Calculations on the reaction Ru(chd)(CO)* → Ru(chd)* + CO* on Ru(0001) (chd: 1,3-cyclohexadiene) with r2SCAN+rVV10//rev-vdW-DF2 (remark: the same calculation in rev-vdW-DF2 missed its lab check) yield an activation barrier from the adsorbed reactant of 0.62 eV.

Calculations on MoBr4(a) → MoBr3(a) + Br(a) on the Mo(321) facet with RPBE//rev-vdW-DF2 (remark: it probably has a faster way to split; further bonds break past the saddle) yield an activation barrier from the adsorbed reactant of 0.07 eV and an energy of the transition state relative to the gas-phase reactant of -4.28 eV.

With rev-vdW-DF2, we obtain for the reaction SiHCl2* → SiHCl* + Cl* on Rh(111) (remark: this method missed its lab check) an activation barrier from the adsorbed reactant of 0.05 eV.

With rev-vdW-DF2, we obtain for Mo(NH3)(CO)3* dissociation to Mo(CO)3* + NH3* on β-Mo2N(001) (Mo/N termination) (remark: this method missed its lab check) an activation barrier from the adsorbed reactant of 0.89 eV.